First-principles data

In solute diffusion in the bcc Mo lattice by RPBE (remark: the same calculation in r2SCAN missed its lab check) -> migration energy of the substitutional indium–molybdenum vacancy complex 1.46 eV